Calculations on the (110) surface of K3HP2O6F2 (space group Cc) with DFT-r2SCAN yield a surface energy γ of 0.29 J/m^2.
With DFT-r2SCAN, we obtain for the (021) Ti3SnO8 surface (space group P2, monoclinic) a surface energy γ of 1.29 J/m^2.
With DFT-r2SCAN, we obtain for the (203) Mn6Fe7 surface (space group C2/m, monoclinic) a surface energy γ of 2.18 J/m^2.
Calculations on the (010) surface of Hg4Te3Se (space group Pmn21) with r2SCAN+rVV10 yield a surface energy γ of 0.23 J/m^2.